Simulation summary

the reaction Ru(cymene)(chd)* + O* → Ru(cymene)* + cyclo[CH(O)CH2CH2CHCHCH]* on Ru(0001), chd: 1,3-cyclohexadiene, cymene: p-cymene | RPBE//rev-vdW-DF2 (remark: this method puts whole depositions too far uphill) | Δ_rE for separately adsorbed species: -1.77 eV
glassy InGaZnO₄, Zn atom (bonded to 4 O at 1.94 to 1.99 Å), non-defective cell, melt-quench realization 6 | HSE06 on r2SCAN geometries (remark: such values missed their lab check; a learned potential made the glass) | ⁶⁷Zn quadrupole coupling constant (C_Q): -14.5 MHz
reaction Mo(CH2CHCH2)Cp(CO)2* → Mo(CH2CHCH)Cp(CO)2* + H* on Mo(110) precovered with 1.7 CH2CHCH2 per nm², periodic surface cell of 1.75 square nanometres | harmonic transition-state theory on rev-vdW-DF2 (remark: this method missed its lab check on clean surfaces' barriers; may be too fast, as any rise to the separated fragments isn't counted) | log10 of the reactive sticking probability at 300 °C, assuming no blocking by the layer: 0.0
Y silicate Y-O bond cleavage by H₃PO₄ (Y(OH)₂(H₂O)-OSi(OH)₃ cluster, water as solvent), 3 additional explicit water molecules, 1 M etchant, pathway in which the metal first binds the incoming group | LC-ωPBE-D3(BJ)/SMD//B3LYP-D4 (remark: this method missed its lab check; includes the metal's uptake of water; the metal may hold too few waters; forms with a further bridge, which can be much lower, were left out) | Gibbs free energy of the reactant complex relative to the separated reactants at 25 °C: -101.5 kJ mol⁻¹ | relative Gibbs energy of TS1 (Y-O formation, 25 °C, separated reactants taken as zero): -86.5 kJ mol⁻¹ | Gibbs energy change at 25 °C from the separated reactants to the first intermediate (bond uncleaved, metal bearing a new group other than water): -130.1 kJ mol⁻¹ | Gibbs energy ΔG at 25 °C of transition state 2 (2 hydrogen transfers) referenced to infinitely separated reactants: -108.3 kJ mol⁻¹ | Gibbs free energy change at 25 °C from the separated reactants to the second intermediate, with the bond intact and a new non-water ligand on the metal center: -114.5 kJ mol⁻¹ | G_rel of the product complex (25 °C, reference: infinitely separated reactants): -100.9 kJ mol⁻¹
a-InGaZnO (In:Ga:Zn = 1:1:4), O atom (neighbours Ga at 1.90 Å (which has 4 O), Zn at 2.02 Å (5 O), Zn at 2.07 Å (4 O), Zn at 2.10 Å (5 O); 3.96 Å from the defect) at an O vacancy (charge 0; the missing O was bonded to 1 In, 1 Ga and 1 Zn; nearest metals Ga at 1.4 Å, Zn at 1.5 Å, In at 2.8 Å, Ga at 3.3 Å and Zn at 3.5 Å) | r2SCAN with half a core hole (remark: such values missed their lab check; a learned potential made the glass) | O K-edge XAS onset shift vs. the same atom in the defect-free structure: -0.26 eV | centre-of-gravity shift of the O K-edge absorption spectrum with respect to the same atom in the defect-free cell: -0.23 eV
GaP, Co on the Ga site, q = -1, spin state 2S = 3 | r²SCAN | isotropic on-site force constant of Co: 10.8 eV/Å²
isolated neutral He–Ne atom pair, lowest state found, E_int/V_nn, with V_nn the nuclear repulsion energy | scalar-relativistic r2SCAN (remark: this method missed its lab check on noble gases' repulsion below 80 eV) | Coulomb screening factor for atoms 2 Å apart: 0.000916 | Coulomb screening factor for atoms 2.2 Å apart: 0.000393 | Coulomb screening factor for atoms 2.4 Å apart: 0.000162
Si(100)-(2×1), with one F on each dimer atom, etch step (*O)(*Si)(*SiF)SiF + HF(g) → (*Si)(*SiF)SiF2···*OH (HF adding across the Si-O back bond; O inserted in one of its back bonds), 1.18 nm² cell | transition-state theory on HSE06-D3(BJ)//r2SCAN+rVV10 with a ωB97M-V cluster correction (remark: r2SCAN+rVV10 missed its lab check on barriers) | log₁₀[r(1 Torr, 25 °C)/s⁻¹] for reaction from the gas phase (r per free site): -11.7 | log₁₀[r(1 Torr, 250 °C)/s⁻¹] for reaction from the gas phase (r per free site): -5.5 | log₁₀[r(1 Torr, 600 °C)/s⁻¹] for reaction from the gas phase (r per free site): -2.2 | log10 k (k in s⁻¹, reaction from the adsorbed state, 25 °C): -7.8 | log10 k (k in s⁻¹, reaction from the adsorbed state, 250 °C): 0.6 | log10 k (k in s⁻¹, reaction from the adsorbed state, 600 °C): 5.0